DFT results

molybdenum(IV) sulfide (MoS₂), 2D slab, ε_biax = +4.5% in plane; HSE; calculated band gap: 1.35 eV
CsAgF₂ in P4/mmm, #123; GW (G₀W₀@PBE); calculated band gap: 3.49 eV
NaLiTa₂O₄ in P3̄m1, #164; GW (G₀W₀@PBE); calculated band gap: 2.39 eV
KNbO3 in Pm; GW (G₀W₀@LDA); calculated band gap: 3.32 eV
HgCdZnTe₃ in P3m1, #156; GGA-PBE (remark: doubtful: the gap is so narrow that the bands may be crossed or inverted); calculated band gap: 0.03 eV
ZrPt₂NiSi₄ in Pm, #6, +2.4% [001] uniaxial strain; GGA-PBE; calculated band gap: 0.00 eV
Sr2HfSnO6 in C2/m; HSE06@PBE; calculated band gap: 5.60 eV
La₂Pd₂Pb in P4/mbm, #127; rSCAN; calculated band gap: 0.00 eV
In₂GaAlO₆ in P6̄m2, #187, under biaxial strain of -2.25% in the (0001) plane; PBE+D3; calculated band gap: 2.05 eV
InB₂As₃ in P3m1, #156; HSE; calculated band gap: 0.00 eV
Ba₃HfSn₂O₉ in P4/mmm, #123, under biaxial strain of -2% in the (001) plane; r²SCAN; calculated band gap: 2.48 eV
Mo₄SSe₇ in P3m1, #156, under biaxial strain of -2.4% in the (0001) plane; GFN1-xTB (tight binding) (remark: doubtful: it relaxed to a cell whose proportions differ from the given one's by over 8%); calculated band gap: 0.88 eV
ferroelectric orthorhombic hafnium dioxide, [010] axis strained by +1.6%, remaining dimensions unchanged; HSE06@PBE; calculated band gap: 6.26 eV [observed: unstrained HfO2 (phase not stated): band gap = 5.8 eV (approximate value)]
Ca₄BiAs in I4mm, #107, under 0.5 GPa; GGA-PBE (remark: doubtful: so small a gap may close between the k-points); calculated band gap: 0.05 eV
InAlPSb in Pmm2, #25, +3% shear, axes [010] and [100]; GW (G₀W₀@PBE); calculated band gap: 0.57 eV
BaSrHf₂O₆ in P4/mmm, #123, under biaxial strain of +1% in the (100) plane; GGA-PBEsol; calculated band gap: 3.50 eV
FeB-type hafnium monosilicide; optB86b-vdW; calculated band gap: 0.00 eV
SnGe3SSe3 in Pm, +2.4% uniaxial strain along [010]; GW (G₀W₀@PBE); calculated band gap: 1.00 eV
CoNi₃Ge₄ in R3, #146; GGA-PBEsol; calculated band gap: 0.00 eV
InAlO₃ in R32, #155, +1.5% [11̄00] uniaxial strain; HSE06@PBE; calculated band gap: 4.07 eV
TlGaBi₂ in P4/mmm, #123, under biaxial strain of +2% in the (001) plane; GGA-PBEsol; calculated band gap: 0.00 eV
Cs₂PdI₆ in Fm3̄m, #225, -2% [110] uniaxial strain; HSE; calculated band gap: 0.34 eV
Na₃Li₃Sb₂ in P3m1, #156; GW (G₀W₀@PBE); calculated band gap: 1.52 eV
Pb2TeSeO6 in Pm, -3% uniaxial strain along [010]; PBE0@PBE; calculated band gap: 4.24 eV
aurous iodide (AuI) in Cmcm, #63, in the InI lattice; GGA-PBE; calculated band gap: 0.00 eV
MoOS in P4/nmm; GGA-PBEsol; calculated band gap: 0.00 eV
GaAl₂BSb₄ in Pm, #6; GGA-PBE; calculated band gap: 0.00 eV
WMoTe₄ in P3̄m1, #164, under biaxial strain of +1.5% in the (0001) plane; LDA; calculated band gap: 0.61 eV
HfZr3O8 in Pmm2, -3% biaxial strain in the (001) plane, other dimensions held; GGA-PBE; calculated band gap: 4.16 eV
platinum disulphide (PtS₂), 2D slab; GGA-PBEsol; calculated band gap: 1.78 eV
HfTiSi4 in Amm2; LAK; calculated band gap: 0.00 eV
Ti₂PtNiSi₄ in Pm, #6, ε_biax = +1% in the (001) plane, all other strains zero; GGA-PBEsol; calculated band gap: 0.00 eV